{"compound": "Rb₃In₂I₅", "space_group": "C2/m", "method": "PBEsol", "hole mass (harmonic mean over directions) [m_e]": 1.897, "shear modulus (Hill average) [GPa]": 5.61, "Young's modulus (Hill average) [GPa]": 14.81, "Poisson's ratio (Hill average)": 0.319, "longitudinal speed of sound in a polycrystal [km/s]": 2.254}